DFT results

crystal, space group, functional, remark, formation energy per atom [eV/atom]
InCuSn, "F-43m, no. 216", GGA-PBEsol, -, -0.03
Y₂PdPtAu₂Ag₂, "C222, no. 21", r²SCAN, -, -0.66
AlGeSb, "R-3m, no. 166", HSE, -, -0.04
InAlSSe, "Pm, no. 6", r2SCAN+D3(BJ), -, -0.80
NiCo₂Pd, "P4mm, no. 99", AM05, -, 0.04
GeSSe, I212121, r²SCAN, -, -0.36
Ba2C3, Pnnm, PBEsol+D3(BJ), -, -0.03
MnCo₄InGa₂, "Pmmm, no. 47", r²SCAN, doubtful, -0.08